Computed values

- clean Ru(0001), band of the C-H stretch of CH3 bonded to N (the highest in wavenumber of 7 such; 2 modes per cell) at the reacting site after the step Ta(NMe2)5 → Ta(NMe2)4* + NMe2*, 1.0 nm² cell: DFT (PBEsol) (remark: another conformer than in r2SCAN+rVV10; the product may have lower forms) average length of the stretching bonds 1.101 Å
- reaction Ni(tmeda)(C2H5)Cl* + H* → Ni(tmeda)Cl* + C2H6* on Al-terminated NiAl(100), tmeda: tetramethylethylenediamine: r2SCAN+rVV10//rev-vdW-DF2 (remark: this method puts whole depositions too far uphill; a bond is so stretched that an adsorbate may be little more than its pieces; a pose with a barely broken bond is lower) reaction energy at infinite separation of the adsorbed species -2.00 eV